Calculated properties

1. Mg2MnTaO6 [P1]: r2SCAN+U averaged Mg self-IFC 168 N/m, averaged Mn self-IFC 301 N/m, averaged Ta self-IFC 511 N/m, averaged O self-IFC 218 N/m
2. HgGeTe [P3m1, No. 156]: r2SCAN+rVV10 (remark: without LO-TO splitting) highest Γ-point phonon frequency 165 cm^-1
3. Sr₂HfMoO₆ [P2₁/c, No. 14]: r2SCAN+U (remark: without LO-TO splitting) highest Γ-point phonon frequency 814 cm^-1
4. SrMgZnF₆ [P-31c, No. 163]: r²SCAN rms atomic displacement of strontium per Cartesian direction at 298 K 0.098 Å, rms atomic displacement of magnesium per Cartesian direction at 298 K 0.096 Å, rms atomic displacement of zinc per Cartesian direction at 298 K 0.096 Å, rms atomic displacement of fluorine per Cartesian direction at 298 K 0.124 Å